Computed values

transition-state theory on r2SCAN+rVV10 gives the reaction Ru(acac)(CO)2* + H2 → RuH(CO)2* + Hacac on amorphous Al2O3 with 7.2 OH per nm², carrying the product of O-H* + Ru(acac)2(CO)2 → O-Ru(acac)(CO)2* + Hacac (at a gas pressure of 10 Pa, in a 2.22 nm² simulation cell) (remark: not checked against measurements; one patch of a glass that a learned potential made; the slab has a lower form) a log10(r_net / s⁻¹) per site at 150 °C, competing reactions neglected of -0.5, a log10(r_net / s⁻¹) per site at 250 °C, competing reactions neglected of 0.0, a log10(r_net / s⁻¹) per site at 350 °C, competing reactions neglected of 0.4 and a log10(r_net / s⁻¹) per site at 450 °C, competing reactions neglected of 0.7.

r2SCAN+rVV10 predicts that an inhibitor layer of butanethiol (bound by BuSH → C4H9S* + ½ H2) on (0001) face of ruthenium with atomic oxygen adsorbed in one of every four hcp hollows (2×2 periodicity) (0.6 molecules per nm² in a 1.76 nm² surface cell) has a mean interatomic distance of the S-Ru bonds to the surface of 2.45 Å, a mean q_B of the largest adsorbed fragment of each molecule of -0.12 e and an inhibitor-induced change in the dipole moment of the cell, relative to the uninhibited surface, positive if its positive end points away from the surface of 0.59 e Å.

optB88-vdW//r2SCAN+rVV10 predicts that Mo(CO)6 adsorbed on a full inhibitor layer of butylamine (bound by BuNH2 → C4H10N* + ½ H2; 5.6 per nm²), less one molecule per cell, on TiN (100), bare (1.78 nm² of surface per supercell) (remark: not checked against measurements; the adsorbed precursor has a lower state, perhaps behind a barrier) has a molecular adsorption energy (negative if bound) of -0.47 eV.

transition-state theory on optB88-vdW//r2SCAN+rVV10 gives the reaction LaCp3 → C15H14La* + H* (by C-H scission; LaCp3 = tris(cyclopentadienyl)lanthanum) at a full inhibitor layer of (dimethylamino)trimethylsilane (bound by SiMe3(NMe2) → SiC5H14N* + ½ H2; 2.0 per nm²), less one molecule per cell, on clean (110) facet of W (at a gas pressure of 10 Pa, in a 1.48 nm² simulation cell) (remark: not checked against measurements; a higher saddle may lie on the way; an unconfirmed saddle; with estimated vibrations) a log10(r_net / s⁻¹) per site at 150 °C, competing reactions neglected of 4.1, a log10(r_net / s⁻¹) per site at 250 °C, competing reactions neglected of 4.1 and a log10(r_net / s⁻¹) per site at 350 °C, competing reactions neglected of 4.1.

transition-state theory on HSE06-D3(BJ)//r2SCAN+rVV10 gives the reaction O-H* + Hf(NMe2)4 → O-Hf(NMe2)3* + HNMe2 (Hf(NMe2)4 = tetrakis(dimethylamido)hafnium) at a full inhibitor layer of 3-hexyne (bound by hexyne + H* → C6H11*; 2.8 per nm²), less one molecule per cell, on OH-covered wurtzite CoO(0001) (5.7 bridging OH/nm²) as a model for the native oxide on Co (at a gas pressure of 10 Pa, in a 1.40 nm² simulation cell) (remark: not checked against measurements; from a constrained structure, not a true saddle; the separated products may be too high; the top may be a constrained point on the way into the layer; with estimated vibrations) a log10(r_net / s⁻¹) per site at 150 °C, competing reactions neglected of -1.8, a log10(r_net / s⁻¹) per site at 250 °C, competing reactions neglected of -2.1 and a log10(r_net / s⁻¹) per site at 350 °C, competing reactions neglected of -2.3.

transition-state theory on optB88-vdW//r2SCAN+rVV10 predicts that tricarbonyl(trimethylenemethane)ruthenium adsorbed on a full inhibitor layer of aniline (bound by aniline → aniline*; 3.3 per nm²), less one molecule per cell, on a-HfO₂ with 6.7 F/nm² (at a gas pressure of 10 Pa, in a 1.19 nm² simulation cell) (remark: not checked against measurements; one patch of a glass that a learned potential made; the slab has a lower form; with estimated vibrations) has a base-10 logarithm of the equilibrium fractional coverage of the intact adsorbate at 250 °C, without reactions of -5.3.

transition-state theory on ωB97M-V//r2SCAN+rVV10 gives tricarbonyl(2,3-dimethylbutadiene)ruthenium adsorbed on H-passivated Si(110) with a single H bonded to every outermost Si atom (1.25 nm² of surface per supercell) (remark: not checked against measurements) a log10 of the molecular desorption rate constant in s⁻¹ at 150 °C of 12.5.

transition-state theory on rev-vdW-DF2//r2SCAN+rVV10 predicts that the reaction HfCl4 → HfCl3* + Cl* at a full inhibitor layer of thiophene (bound by thiophene → C4H3S* + ½ H2; 4.7 per nm²), less one molecule per cell, on clean (111) facet of Cu (at a gas pressure of 10 Pa, in a 1.48 nm² simulation cell) (remark: not checked against measurements; an unconfirmed saddle; the inhibitors move aside, over an unknown barrier; the product can fall back, so it assumes a further step that takes 1 s; with estimated vibrations) has a log10(r_net / s⁻¹) per site at 150 °C, competing reactions neglected of -10.7, a log10(r_net / s⁻¹) per site at 250 °C, competing reactions neglected of -11.0 and a log10(r_net / s⁻¹) per site at 350 °C, competing reactions neglected of -11.1.